RP-type layered perovskite Sr2TiO4, (001) film clamped to the lattice of SrRuO3, space group I4/mmm; r2SCAN+rVV10 (remark: not checked against measurements); share of O in the valence band edge 0.98; share of Ti in the conduction band edge 0.95
pristine RuAl (110) facet, surface Ru atom (bonded to 6 Al and 4 Ru, and to F of the adsorbate; level with the adsorbate-free surface's top heavy atom) beside reacted CF (split into C (on Al and Ru) and F (on Al and Ru)), coverage 1.00 per nm²; r2SCAN on r2SCAN+rVV10 geometries (remark: other products may be lower); Bader charge of Ru (ground state) -1.50 e; Bader charge of Ru (with the core hole, counting its charge) -1.37 e
Ni at the Cu(111)‖3C-SiC(111) coincidence interface, SiC being Si-terminated, one solute atom per 0.72 nm², matched at 13:9 surface cells, rotated by 13.9°, SiC strained by -1.4% and -1.4%; RPBE (remark: the same calculation in r2SCAN missed its lab check; an idealized interface, with no sites tried inside the SiC; the conductor would break within itself first; includes a transfer of charge that parted faces wouldn't have); Rice-Wang change in the work of separation per solute atom (negative if embrittling) (solute on the SiC fracture surface) 0.19 eV
β-Si3N4 (P63/m), C on N's site next to a vacancy of N, charge -1, spin 1/2, on the N site with 3 Si at a mean 1.73 Å and the N site with 3 Si at a mean 1.74 Å, about Cs symmetry, nucleus: N with 3 Si at 1.73 to 1.74 Å, 4.16 Å from the atom with the most spin, mean of 2 alike; r2SCAN on HSE06 geometries (remark: in a test radical the isotropic part was over 25% off the all-electron value); isotropic ¹⁴N hyperfine coupling a 2.48 MHz; axial ¹⁴N hyperfine coupling b (A∥ = a + 2b) 0.21 MHz
Si(100)-p(2×2) (clean, buckled dimers), Zr atom (bonded to 4 N, and to 2 Si of the surface) of intact adsorbed Zr(NMe2)4, coverage 0.85 per nm²; PBEsol ΔSCF on r2SCAN+rVV10 geometries (remark: not checked against measurements; less sure, as electrons probably drifted into a level that the hole pulls down; less sure for a transition metal in a compound); core-level Zr 3d5/2 binding-energy shift (relative to Zr bonded to 4 N in gaseous Zr(NMe2)4) 0.38 eV
polar orthorhombic (Pca21) Hf0.5Zr0.5O2 with Ti on 6.25% of the cation sites, (001) film at 0% biaxial strain, one quasi-random Hf15Zr15Ti2O64 cell, uniform polarization reversal with the polar and spacer layers swapping roles; r2SCAN+rVV10 (remark: not checked against measurements); switching barrier 57.4 meV per formula unit; energy of the reversed state relative to the start, with the dopants left in place 0.0 meV per formula unit; spontaneous polarization (half the charge switched along c) 53.3 μC/cm²
rhodium aluminide (Pm-3m), isolated [110] nanowire with a diameter of 1.52 nm, made, 58 atoms per repeat, as Al29Rh29, 300 K, current along the wire; PBEsol on rescaled r2SCAN geometries (remark: not checked against measurements; its moments gain little, and may vanish with more k-points; the k-mesh may miscount a channel); ballistic conductance (Fermi level shifted by -0.2 eV) 7.25 G₀; ballistic conductance (Fermi level shifted by -0.1 eV) 9.20 G₀; ballistic conductance (Fermi level shifted by +0.1 eV) 8.67 G₀; ballistic conductance (Fermi level shifted by +0.2 eV) 8.45 G₀
decomposition of adsorbed CH4 to adsorbed CH3 and adsorbed H on silicon-terminated HfSi(210) (indexed with b < c < a); optB88-vdW//rev-vdW-DF2 (remark: not checked against measurements); reaction energy (each species adsorbed separately) 0.64 eV
aqueous [VO2(OH)2]⁻, tetrahedral, singlet; ωB97M-V/SMD//B3LYP-D4 with no outer waters; HOMO energy -10.254 eV; LUMO energy (may be a diffuse state) 0.835 eV; continuum solvation energy -290.9 kJ/mol; dipole moment (about the center of mass) 5.62 D
amorphous InGaZnO4, Ga atom (bonded to 4 O; 3.70 Å from the defect) at an O vacancy holding one H (charge +1; as H on metal; the missing O was bonded to 2 In and 1 Ga; nearest metals Ga at 1.8 Å, In at 2.2 Å, In at 3.0 Å, Ga at 3.7 Å and Ga at 3.7 Å); r2SCAN (remark: such values missed their lab check; a learned potential made the glass); quadrupole coupling C_Q of ⁷¹Ga -14.6 MHz; field-gradient asymmetry η 0.71
amorphous In-Ga oxide (In:Ga = 1:1), O atom (bonded to 2 In and 1 Ga; to 3 In and 1 Ga without the defect; 3.80 Å from the defect) at interstitial H (charge -1; as a hydroxyl; nearest metals Ga at 2.5 Å, Ga at 2.5 Å, Ga at 2.5 Å, In at 2.5 Å and Ga at 3.1 Å); r2SCAN (remark: such values missed their lab check; a learned potential made the glass; metals trap two of the electrons, and in HSE06 such forms are almost never as stable as charge +1; includes a lasting rearrangement of the glass); quadrupole coupling C_Q of ¹⁷O 3.65 MHz; field-gradient asymmetry η 0.77
the gas-phase dissociation BOF2 → BOF + F; ωB97M-V//ωB97X-D3(BJ) (remark: not checked against measurements); bond dissociation energy at 0 K 3.15 eV
wurtzite CdS (P63mc), interstitial Fe; DD-RSH-CAM (remark: a lower state may be missing; a charge may not be stable; the guest may have taken a host atom's site; a further charge may be stable; this method missed its lab check); highest stable charge 3 e
step in which adsorbed Ru(CH3)F4 and adsorbed H react to give adsorbed RuF4 and adsorbed CH4 on Ru(0001); RPBE//rev-vdW-DF2 (remark: this method puts whole depositions too far uphill); reaction energy (each species adsorbed separately) -0.26 eV
gaseous TaCl4(NSi2H6), NSi2H6: disilylamido; PBE0-D3(BJ); shortest Ta-Cl distance (centre to ligand) 2.292 Å; longest Ta-Cl distance (centre to ligand) 2.336 Å; Ta-N distance (centre to ligand) 1.910 Å; intrinsic atomic orbital charge on the central Ta 1.38 e; Bader charge on the central Ta 2.64 e
gaseous Ta(NEt)Br3⁻, doublet, anion of: tribromo(ethylimido)tantalum; ωB97X-D3(BJ); lowest Hirshfeld spin population on one Br atom 0.02; highest Hirshfeld spin population on one Br atom 0.09